## non-crystalline InGaZnO$_4$, Zn atom (bonded to 5 O; 3.92 Å from the defect) at interstitial H (charge -1; as H on metal; nearest metals Zn at 1.8 Å, Ga at 1.8 Å, In at 2.1 Å, In at 2.7 Å and Zn at 3.1 Å)
DFT-r2SCAN results
remark: not checked against measurements; a learned potential made the glass; usually not the lowest form at this charge; without the cell's charged background, about 0.2 eV higher per unit of positive charge; with the core hole its sign may differ
ΔE$_B$(Zn 1s, initial state) with respect to the pristine-film Zn average: -0.05 eV
initial-state zinc 1s core-electron binding energy minus that of the same atom without the defect: -0.01 eV